Simulation summary

hydroxylated α-cristobalite SiO2(101) with 4.9 single silanols per nm², reaction O-Si(nPr)(OMe)2* + H2O + H2O → O-Si(nPr)(OH)(OMe)* + MeOH + H2O (co-reactant's ligand exchange; following O-H* + Si(nPr)(OMe)3 → O-Si(nPr)(OMe)2* + MeOH; the grafted Si is bonded to one O of the surface), lateral cell area of 1.63 nm² by ωB97M-V//r2SCAN+rVV10 with a CCSD(T) cluster correction (remark: r2SCAN+rVV10 missed its lab check on barriers) → kinetic barrier, largest minimum-to-TS energy rise 1.42 eV, relative energy of the transition state (zero = separated reactants) 0.31 eV, reverse activation barrier, largest minimum-to-saddle rise 1.21 eV
cyclo[CCH(O)CHCHCH]_ad + O_ad → cyclo[C(O)CCHCHCH]_ad + OH_ad on the (111) surface of Cu by rev-vdW-DF2 → d(C–H) at the transition state for the bond being cleaved 1.28 angstrom, TS H···O distance (bond formation) 1.38 angstrom, TS imaginary mode frequency with a frozen slab (absolute value) 950 cm-1, q_Bader(ads) at the TS -1.70 e, zero-point energy correction to the forward activation energy -0.15 eV
Si (silicon), interstitial Na, charge +1, Td symmetry, atom: the defect's Na, with 10 Si as neighbours by r2SCAN meta-GGA (remark: may depend on the cell's size and k-points) → Einstein frequency along the stiffest axis (all other atoms fixed) 322 cm-1, second-highest vibrational wavenumber from the single-atom partial Hessian (all other atoms frozen) 322 cm-1, Einstein wavenumber along the softest principal axis (all other atoms fixed) 321 cm-1
SiHCl3* dissociation into SiHCl2* and Cl* on the Si-terminated (112) surface of tetragonal WSi2 with 12.9 preadsorbed O atoms per nm², lateral cell area: 1.24 nm² by RPBE//rev-vdW-DF2 (remark: the surface itself rearranges; may include a further rebuilding of the surface; the barrier may be too low, as DFT didn't follow the whole path; the reactant is unbound in this method, so this means little) → energy barrier for the surface reaction from the adsorbed initial state 1.67 eV
conversion of adsorbed Ru(cymene)(chd) into adsorbed Ru(cyclo[C(CH(CH2)(CH3))CHCHC(CH3)CHCH])(chd) and adsorbed H on Ru(10-15) precovered with 5.9 CO per square nanometre, 1.69 nm² cell, chd: 1,3-cyclohexadiene, cymene: p-cymene by harmonic transition-state theory on r2SCAN+rVV10//rev-vdW-DF2 (remark: the same calculation in rev-vdW-DF2 missed its lab check on clean surfaces' barriers; an adsorbate's ring lies on the surface, and has nearly left its metal; may be too fast, as any rise to the separated fragments isn't counted) → lg(k_fwd/s⁻¹) at 200 °C 5.9, lg(k_fwd/s⁻¹) at 300 °C 7.1, lg(k_fwd/s⁻¹) at 400 °C 7.9
initially bare GaN(10-10), after replacing 2 N by 3 O at 2.0 places per nm², A = 0.99 nm² per surface cell by HSE06//r2SCAN+rVV10 → ΔV_vac relative to the unmodified surface, referenced to the bulk-like potential in the slab interior 1.03 eV
TiSi2 (titanium disilicide) (Fddd), free-standing (010) slab, 1.24 nm thick,, 18-atomic-layer slab, a shortest and c longest, Si termination on both sides, each cut 0.72 Å above the next Ti plane, ordered N overlayer adsorbed on the top side at a coverage of 4.9 atoms nm⁻², T = 300 K, I ∥ [100] by RPBE on rescaled r2SCAN geometries (remark: not checked against measurements; partly reconstructed from the ideal cut) → width-normalised ballistic conductance for a chemical potential shift of -0.2 eV 7.77 G₀/nm, width-normalised ballistic conductance for a chemical potential shift of -0.1 eV 7.33 G₀/nm, width-normalised ballistic conductance for a chemical potential shift of +0.1 eV 6.79 G₀/nm, width-normalised ballistic conductance for a chemical potential shift of +0.2 eV 7.02 G₀/nm
antipolar Pbca HfO2 (100) slab in vacuum (6 cation layers), orientation referred to a 10.0 Å × 5.2 Å × 5.0 Å cell, in-plane strain ε_xx = ε_yy = -3%, uncovered faces by r2SCAN+rVV10 (remark: not checked against measurements; it may have no barrier to the lower form; only metastable; the k-mesh can miss a band edge) → IE (higher-E_vac face) 7.76 eV, ionization energy (IE) on the side with the lower vacuum energy 7.71 eV, χ (face with higher E_vac) 3.60 eV, EA (lower-vacuum-level face) 3.55 eV